Simulation summary

* MnFeCo6Ga4 in Cmmm, 1 + 1 superlattice: LDA (remark: doubtful: it includes the strain energy of another functional's geometry) formation energy -0.2 eV per atom
* orthorhombic barium calcium magnesium antimonide BaCaMg₄Sb₄ in Cmme, superlattice with a 2 + 2 repeat: r2SCAN density 4.265 g/cm³, mean distance to the nearest neighbour 2.998 Å, lattice constant a 6.367 Å, lattice constant b 14.67 Å, lattice constant c 12.70 Å, mean distance from Ba to its 8 nearest neighbours 3.728 Å